crystal, space group, functional, compression modulus [GPa]
AlRhRuSc, "Pmmm, orthorhombic", r2SCAN meta-GGA, 180